Calculated properties

C3H3BrN2O3 in P2_1/m, +0.5% biaxial strain parallel to (001) | rVV10 (remark: doubtful) | hole mass (harmonic mean over directions): 2.940 m_e
LuLaH2O2S2 in Pm | HLE16 (remark: doubtful) | hole mass (harmonic mean over directions): 2.402 m_e
ordered In0.2Ga0.8P0.4As0.6 in Imm2, uniaxially strained by -3% along [010] | GLLB-SC | hole mass (harmonic mean over directions): 0.319 m_e
AgInSe2 in P42/m, +0.5% uniaxial strain along [100] | DFT (r2SCAN) (remark: doubtful) | hole mass (harmonic mean over directions): 0.834 m_e
C18H10Cl2O2Se2 in P-1 | r2SCAN+D3(BJ) (remark: doubtful) | hole mass (harmonic mean over directions): 5.649 m_e
Cd3Se2S in Pm | DFT (PBEsol) | hole mass (harmonic mean over directions): 0.200 m_e
ordered W0.75Mo0.25S2 in Imm2 | r2SCAN+rVV10 | hole mass (harmonic mean over directions): 0.694 m_e
Ge2H6O2S in Cmcm, -2.25% uniaxial strain along [010], other dimensions held | r2SCAN+D3(BJ) (remark: doubtful) | hole mass (harmonic mean over directions): 1.400 m_e
CO2 in Pa-3, at 3 GPa | TASK (remark: doubtful) | hole mass (harmonic mean over directions): 4.128 m_e
MgZnSn2O6 in R3 | DFT (PBEsol) | hole mass (harmonic mean over directions): 1.808 m_e
Ag3P11 in Cm, at a pressure of 1.5 GPa | DFT (r2SCAN) | hole mass (harmonic mean over directions): 0.341 m_e
Cs2GeCl5Br in I4mm | DFT (LDA) (remark: doubtful) | hole mass (harmonic mean over directions): 1.717 m_e
CdP2 in Pna2_1 | vdW-DF-cx | hole mass (harmonic mean over directions): 0.529 m_e
Ta2SrO6 in P4/mmm, -1% biaxial strain parallel to (001) | DFT (PBEsol) (remark: doubtful) | hole mass (harmonic mean over directions): 1.385 m_e
AlIn2PAs2 in P3m1, at a pressure of 6 GPa | MS1 | hole mass (harmonic mean over directions): 0.193 m_e
Y2C3N6 in C2/m, +2.4% biaxial strain parallel to (001) | DFT (PBEsol) (remark: doubtful) | hole mass (harmonic mean over directions): 1.457 m_e
ordered Sn1.5SiGe0.5N4 in Cm, at a pressure of 5 GPa | DFT (PBEsol) | hole mass (harmonic mean over directions): 0.699 m_e
CdAgSbS4 in I-4 | DFT (PBEsol) (remark: doubtful) | hole mass (harmonic mean over directions): 0.427 m_e
ordered Ga0.5Al0.5P0.25Sb0.75 in C2 | DFT (PBEsol) | hole mass (harmonic mean over directions): 0.149 m_e | shear modulus (Hill average): 33.53 GPa | Young's modulus (Hill average): 84.68 GPa | Poisson's ratio (Hill average): 0.263 | Vickers hardness (empirical estimate): 5.063 GPa
TaY3Se7 in Cmcm | r2SCAN-L (remark: doubtful) | hole mass (harmonic mean over directions): 0.284 m_e
SnPb2TeO4Br2 in Amm2, +2.4% biaxial strain in the (100) plane | DFT (PBEsol) | hole mass (harmonic mean over directions): 1.056 m_e | energy relative to the unstrained cell: 6.445 meV/atom | mean in-plane stress, positive in tension: 2.074 GPa
CaMgPH in R-3m | TPSS | hole mass (harmonic mean over directions): 0.453 m_e
Zr2AuAg3K4S8 in C2, uniaxially strained by -0.8% along [001] | DFT (r2SCAN) (remark: doubtful) | hole mass (harmonic mean over directions): 0.801 m_e
scheelite-type VLuO4 in I4_1/a, applied [001]–[100] shear of +2.25% | DFT (r2SCAN) | hole mass (harmonic mean over directions): 2.108 m_e | energy relative to the unstrained cell: 1.193 meV/atom | shear stress: 1.431 GPa
Al4SnSiS2 in I-4 | mBEEF | hole mass (harmonic mean over directions): 0.452 m_e
SrAuTeF in P4/nmm | mBEEF | hole mass (harmonic mean over directions): 0.447 m_e
BiAgSiSe4 in I-4 | DFT (PBEsol) | hole mass (harmonic mean over directions): 0.414 m_e
ordered MgSe0.8Te0.2 in I4/mmm | DFT (PBEsol) (remark: doubtful) | hole mass (harmonic mean over directions): 0.340 m_e
SnTi3O8 in P2 | DFT (PBEsol) | hole mass (harmonic mean over directions): 1.720 m_e
BaSr2Ti3O9 in P-3m1, +0.8% uniaxial strain along [11-20] | DFT (r2SCAN) (remark: doubtful) | hole mass (harmonic mean over directions): 1.170 m_e
NiSrSO6 in P312, +1% biaxial strain parallel to (0001) | DFT (r2SCAN) | hole mass (harmonic mean over directions): 2.616 m_e | energy relative to the unstrained cell: 2.120 meV/atom | mean in-plane stress, positive in tension: 3.263 GPa
VCu2NaS4 in P-42m, uniaxially strained by +2.4% along [110] | hybrid DFT (HSE06) (remark: doubtful) | hole mass (harmonic mean over directions): 0.775 m_e